First-principles data

Formula & System & Method & Effective CN of Se & d$_{mean}$(Se), bond length [angstrom] \\
\hline
rock salt Zn0.67Mg0.33O with Se on 4.17% of the anion sites & stress-free, one quasi-random Zn32Mg16O46Se2 cell & r²SCAN+rVV10 & 6.0 & 2.373 \\